Calculations on Al1 Co2 Sc6 (space group Immm) with r2SCAN yield an energy of formation of -0.25 eV/atom.
Calculations on Sc15In32AlO72 (space group P3) with r2SCAN yield a density of 6.20 g/cm³, an energy above competing phases of 45 meV/atom and a cohesive energy of 5.34 eV/atom.
With r²SCAN+rVV10, we obtain for As3 P1 Si2 Zn2 (space group C2) a net moment of 0.00 μB/atom.
Calculations on Cd1 Ge2 O5 (space group P-1) with HSE06 yield a theoretical least direct gap of 3.76 eV, a theoretical band gap with spin-orbit coupling of 3.60 eV, a density of 6.19 g/cm³ and an energy above competing phases of 12 meV/atom.